CH3OH(ads) → CH3(ads) + OH(ads) on mixed-terminated (Al/Ni) NiAl(110) by harmonic transition-state theory on RPBE//rev-vdW-DF2 (remark: a structure isn't fully relaxed) => log10(k_f/s⁻¹) at 200 °C 0.6, log10(k_f/s⁻¹) at 300 °C 3.0, log10(k_f/s⁻¹) at 400 °C 4.7, base-10 logarithm of the per-site reverse rate constant in s⁻¹ at 300 °C and unit coverages 1.8, log₁₀ of the surface reaction probability per collision from the gas phase at 300 °C -11.6
reaction Rh(CH3NC(CH2)NCH3)(CO)2* → Rh(CO)2* + CH3NC(CH2)NCH3* on Si-terminated MnP-type RhSi(011) (axes b < a < c) by harmonic transition-state theory on optB88-vdW//rev-vdW-DF2 (remark: the same calculation in rev-vdW-DF2 missed its lab check on barriers) => log10(k_f/s⁻¹) at 200 °C 10.5, log10(k_f/s⁻¹) at 300 °C 11.0, log10(k_f/s⁻¹) at 400 °C 11.4, base-10 logarithm of the per-site reverse rate constant in s⁻¹ at 300 °C and unit coverages 7.9
surface reaction CCHCCHO(ads) + O(ads) → CCHCCO(ads) + OH(ads) on Ru(10-15) by harmonic transition-state theory on optB88-vdW//rev-vdW-DF2 (remark: the same calculation in rev-vdW-DF2 missed its lab check on barriers; a much lower path may exist) => log10(k_f/s⁻¹) at 200 °C, per site at unit coverages -9.1, log10(k_f/s⁻¹) at 300 °C, per site at unit coverages -5.1, log10(k_f/s⁻¹) at 400 °C, per site at unit coverages -2.3, base-10 logarithm of the per-site reverse rate constant in s⁻¹ at 300 °C and unit coverages -1.2
reaction Mo(N(CH3)2)4* → Mo(CH3NCH2)(N(CH3)2)3* + H* on Mo(110) precovered with 9.1 NH per nm², periodic surface cell of 1.75 square nanometres by harmonic transition-state theory on rev-vdW-DF2 (remark: this method missed its lab check on clean surfaces' barriers; the layer rearranges into a higher form than its reference, and a lower one may exist; may be too fast, as any rise to the separated fragments isn't counted) => log10(k_f/s⁻¹) at 200 °C 9.1, log10(k_f/s⁻¹) at 300 °C 9.7, log10(k_f/s⁻¹) at 400 °C 10.2, log10 of the probability of reaction per impinging gas molecule at 300 °C, provided the layer does not block it -3.1
SiHN(C(CH3)(NCH(CH3)2))(CH(CH3)2)* → iPr-amd* + SiH* on Cu(111), iPr-amd: N,N'-diisopropylacetamidinate by harmonic transition-state theory on rev-vdW-DF2 (remark: this method missed its lab check on barriers) => log10(k_f/s⁻¹) at 200 °C 7.1, log10(k_f/s⁻¹) at 300 °C 8.1, log10(k_f/s⁻¹) at 400 °C 8.8, base-10 logarithm of the per-site reverse rate constant in s⁻¹ at 300 °C and unit coverages 10.1
reaction cyclo[CH2CH2CH2CH2CH2CH]* → cyclo[CH2CH2CH2CH2CHCH]* + H* on Si-terminated hexagonal MoSi2(10-11) by harmonic transition-state theory on RPBE//rev-vdW-DF2 => log10(k_f/s⁻¹) at 200 °C -1.8, log10(k_f/s⁻¹) at 300 °C 0.8, log10(k_f/s⁻¹) at 400 °C 2.7, base-10 logarithm of the per-site reverse rate constant in s⁻¹ at 300 °C and unit coverages -1.0
the reaction CH2CHCO* + O* → CHCHCO* + OH* on Co(0001) by harmonic transition-state theory on optB88-vdW//rev-vdW-DF2 (remark: the same calculation in rev-vdW-DF2 missed its lab check on barriers) => log10(k_f/s⁻¹) at 200 °C, per site at unit coverages 2.2, log10(k_f/s⁻¹) at 300 °C, per site at unit coverages 4.1, log10(k_f/s⁻¹) at 400 °C, per site at unit coverages 5.5, base-10 logarithm of the per-site reverse rate constant in s⁻¹ at 300 °C and unit coverages 5.3
splitting of Ti(C2H4)(CH3)Cl2* into Ti(CH3)Cl2* and C2H4* on Al-terminated γ-TiAl(110) by harmonic transition-state theory on rev-vdW-DF2 (remark: this method missed its lab check on barriers) => log10(k_f/s⁻¹) at 200 °C 6.8, log10(k_f/s⁻¹) at 300 °C 7.9, log10(k_f/s⁻¹) at 400 °C 8.7, base-10 logarithm of the per-site reverse rate constant in s⁻¹ at 300 °C and unit coverages 11.8
reaction (Cp)* → cyclo[CCHCHCHCH]* + H* on Ni-terminated δ-Ni2Si(100) (axes b < a < c) by harmonic transition-state theory on r²SCAN+rVV10//rev-vdW-DF2 (remark: the same calculation in rev-vdW-DF2 missed its lab check on barriers) => log10(k_f/s⁻¹) at 200 °C 4.2, log10(k_f/s⁻¹) at 300 °C 5.7, log10(k_f/s⁻¹) at 400 °C 6.7, base-10 logarithm of the per-site reverse rate constant in s⁻¹ at 300 °C and unit coverages 9.9
SiFI_ads → SiF_ads + I_ads on silicon-terminated TaSi2(10-12) by harmonic transition-state theory on rev-vdW-DF2 (remark: this method missed its lab check on barriers) => log10(k_f/s⁻¹) at 200 °C 11.7, log10(k_f/s⁻¹) at 300 °C 11.9, log10(k_f/s⁻¹) at 400 °C 12.0
the reaction CH3NH* → CH3N* + H* on N-terminated ε-TaN(10-11) by harmonic transition-state theory on r²SCAN+rVV10//rev-vdW-DF2 (remark: the same calculation in rev-vdW-DF2 missed its lab check on barriers) => log10(k_f/s⁻¹) at 200 °C 6.0, log10(k_f/s⁻¹) at 300 °C 7.3, log10(k_f/s⁻¹) at 400 °C 8.2, base-10 logarithm of the per-site reverse rate constant in s⁻¹ at 300 °C and unit coverages -0.5
reaction (Cp)* → CHCHCHCHCH* on Si-terminated CoSi2(111) by harmonic transition-state theory on r²SCAN+rVV10//rev-vdW-DF2 (remark: the same calculation in rev-vdW-DF2 missed its lab check on barriers) => log10(k_f/s⁻¹) at 200 °C 3.4, log10(k_f/s⁻¹) at 300 °C 5.1, log10(k_f/s⁻¹) at 400 °C 6.2, base-10 logarithm of the reverse reaction rate constant in s⁻¹ at 300 °C 3.7
reaction Ti(CH3NCH2)(N(CH3)2)2(Cp)* → Ti(N(CH3)2)2(Cp)* + CH3NCH2* on Al-terminated Al3Ti(110) by harmonic transition-state theory on r²SCAN+rVV10//rev-vdW-DF2 (remark: the same calculation in rev-vdW-DF2 missed its lab check on barriers; may include the slab's own magnetism) => log10(k_f/s⁻¹) at 200 °C 7.9, log10(k_f/s⁻¹) at 300 °C 8.6, log10(k_f/s⁻¹) at 400 °C 9.2, base-10 logarithm of the per-site reverse rate constant in s⁻¹ at 300 °C and unit coverages 0.0
reaction TaCp(CO)* → Ta(Cp)* + CO* on Al-terminated Al3Ta(110) by harmonic transition-state theory on rev-vdW-DF2 (remark: this method missed its lab check on barriers; a much lower path may exist; an earlier saddle may be higher) => log10(k_f/s⁻¹) at 200 °C -4.4, log10(k_f/s⁻¹) at 300 °C -1.3, log10(k_f/s⁻¹) at 400 °C 0.9, base-10 logarithm of the per-site reverse rate constant in s⁻¹ at 300 °C and unit coverages 7.6
reaction of adsorbed hfac with adsorbed NH3 to give adsorbed Hhfac and adsorbed NH2 on Rh(111), Hhfac: hexafluoroacetylacetone (enol), hfac: hexafluoroacetylacetonate by harmonic transition-state theory on optB88-vdW//rev-vdW-DF2 (remark: the same calculation in rev-vdW-DF2 missed its lab check on barriers; a lower minimum lies just before the saddle) => log10(k_f/s⁻¹) at 200 °C, per site at unit coverages 4.1, log10(k_f/s⁻¹) at 300 °C, per site at unit coverages 5.5, log10(k_f/s⁻¹) at 400 °C, per site at unit coverages 6.5
the reaction Al(CH3CH(CH2)CH3)2(Me-amd)* → Al(CH3CH(CH2)CH3)(Me-amd)* + CH3CH(CH2)CH3* on Al/Ir-terminated IrAl(110), Me-amd: N,N'-dimethylacetamidinate by harmonic transition-state theory on rev-vdW-DF2 (remark: this method missed its lab check on barriers) => log10(k_f/s⁻¹) at 200 °C 10.1, log10(k_f/s⁻¹) at 300 °C 10.6, log10(k_f/s⁻¹) at 400 °C 11.0, base-10 logarithm of the per-site reverse rate constant in s⁻¹ at 300 °C and unit coverages 3.5, log₁₀ of the surface reaction probability per collision from the gas phase at 300 °C 0.0